Computed values

optB88-vdW//rev-vdW-DF2 gives the reaction CH3CH2I* → CH2CH2I* + H* on Pt(111) (remark: not checked against measurements) a reaction energy at infinite separation of the adsorbed species of 0.07 eV.

optB88-vdW//rev-vdW-DF2 predicts that the reaction tmeda* → CH3N(CH2)CH2CH2N(CH3)CH3* + H* on Al-terminated NiAl(100) (tmeda: tetramethylethylenediamine) (remark: not checked against measurements) has a reaction energy at infinite separation of the adsorbed species of -0.74 eV.